Calculated properties

When ordered Sn0.125Si0.875 (space group I-42m, No. 121) is calculated with r2SCAN meta-GGA, the volumetric mass density is 3.025 g/cc, the mean nearest-neighbor separation is 2.382 Å, the cell parameter a is 5.577 Å, the length of lattice vector c is 11.13 Å and the mean bond length between the Sn site and its 4 nearest neighbours is 2.560 Å.
When As3GaNi4 (space group P-6m2, No. 187) is calculated with r2SCAN meta-GGA, the volumetric mass density is 7.873 g/cc, the mean nearest-neighbor separation is 2.402 Å, the cell parameter a is 3.597 Å, the length of lattice vector c is 9.963 Å and the mean bond length between the Ga site and its 6 nearest neighbours is 2.433 Å.
When NbTaTi (space group Imma, No. 74) is calculated with DFT (PBEsol), the volumetric mass density is 10.31 g/cc, the mean nearest-neighbor separation is 2.764 Å, the cell parameter a is 5.176 Å, the b-axis length is 5.397 Å, the length of lattice vector c is 7.420 Å and the mean bond length between the Ti site and its 12 nearest neighbours is 2.863 Å.
When Al2CdCo3 (space group P4/mmm, No. 123) is calculated with r2SCAN meta-GGA, the volumetric mass density is 7.707 g/cc, the mean nearest-neighbor separation is 2.470 Å, the cell parameter a is 2.863 Å, the length of lattice vector c is 9.021 Å and the mean bond length between the Cd site and its 14 nearest neighbours is 2.799 Å.
We ran r2SCAN+D3(BJ) on Ge2S2Se4Sn (space group P3m1, No. 156) and found that its volumetric mass density is 5.182 g/cc, its mean nearest-neighbor separation is 2.552 Å, its cell parameter a is 3.616 Å, its length of lattice vector c is 18.23 Å and its mean bond length between the Ge site and its 6 nearest neighbours is 2.539 Å.
We ran r2SCAN meta-GGA on Hg4Mg3S5Se2 (space group R3m, No. 160) and found that its volumetric mass density is 5.531 g/cc, its mean nearest-neighbor separation is 2.523 Å, its cell parameter a is 4.178 Å, its length of lattice vector c is 71.10 Å and its mean bond length between the Hg site and its 4 nearest neighbours is 2.572 Å.
We ran DFT (PBEsol) on C2Cr (space group P6422, No. 181) and found that its volumetric mass density is 6.041 g/cc, its mean nearest-neighbor separation is 1.978 Å, its cell parameter a is 3.791 Å, its length of lattice vector c is 5.038 Å and its mean bond length between the C site and its 10 nearest neighbours is 2.112 Å.
When AsLaZn (space group P3m1, No. 156) is calculated with DFT (PBEsol), the volumetric mass density is 7.016 g/cc, the mean nearest-neighbor separation is 2.672 Å, the cell parameter a is 4.233 Å, the length of lattice vector c is 4.258 Å and the mean bond length between the Zn site and its 3 nearest neighbours is 2.481 Å.
When NbS2SeTeW (space group Pm, No. 6) is calculated with r2SCAN+rVV10, the volumetric mass density is 7.097 g/cc, the mean nearest-neighbor separation is 2.511 Å, the cell parameter a is 5.820 Å, the b-axis length is 3.367 Å, the length of lattice vector c is 13.17 Å and the β angle of the conventional unit cell is 96.88 °.
We ran r2SCAN meta-GGA on InPdTi (space group P63/mmc, No. 194) and found that its volumetric mass density is 8.640 g/cc, its mean nearest-neighbor separation is 2.711 Å, its cell parameter a is 4.642 Å, its length of lattice vector c is 5.543 Å and its mean bond length between the In site and its 11 nearest neighbours is 2.881 Å.
We ran r2SCAN meta-GGA on HfTi2 (space group P6/mmm) and found that its volumetric mass density is 8.039 g/cc, its mean nearest-neighbor separation is 2.796 Å, its cell parameter a is 4.691 Å, its length of lattice vector c is 2.972 Å and its mean bond length between the Ti site and its 11 nearest neighbours is 2.964 Å.
When HfSnO4 (space group P2/c) is calculated with r2SCAN meta-GGA, the volumetric mass density is 7.251 g/cc, the mean nearest-neighbor separation is 2.046 Å, the cell parameter a is 5.633 Å, the b-axis length is 5.631 Å, the length of lattice vector c is 5.948 Å and the β angle of the conventional unit cell is 118.7 °.
We ran r2SCAN meta-GGA on AlNbO4 (space group Pnc2, No. 30) and found that its volumetric mass density is 5.044 g/cc, its mean nearest-neighbor separation is 1.882 Å, its cell parameter a is 4.820 Å, its b-axis length is 4.601 Å, its length of lattice vector c is 5.459 Å and its mean bond length between the Al site and its 6 nearest neighbours is 1.931 Å.
We ran r2SCAN meta-GGA on NaAgHgGeSSe3 (space group P1) and found that its volumetric mass density is 5.268 g/cc, its mean nearest-neighbor separation is 2.430 Å, its cell parameter a is 5.778 Å, its b-axis length is 5.819 Å, its length of lattice vector c is 7.411 Å and its average nearest-neighbor distance around Ag (CN = 4) is 2.642 Å.
When B2 CoFe (space group Pm-3m, No. 221) ((110) plane strained biaxially by +1.2%) is calculated with r2SCAN meta-GGA, the volumetric mass density is 8.199 g/cc, the mean nearest-neighbor separation is 2.456 Å, the shortest Co nearest-neighbour distance is 2.456 Å, the distance from cobalt to the furthest atom in its first coordination sphere is 2.487 Å and the (110) out-of-plane strain is -0.688 %. As measured, unstrained CoFe (wairauite, Pm-3m) has a density of 8.23 g/cm³ (calculated from X-ray cell).
We ran r2SCAN meta-GGA on ordered In1.5Al0.5Se3 (space group R3, No. 146) and found that its volumetric mass density is 5.748 g/cc, its mean nearest-neighbor separation is 2.614 Å, its cell parameter a is 6.800 Å, its length of lattice vector c is 18.29 Å and its mean bond length between the Se site and its 4 nearest neighbours is 2.722 Å.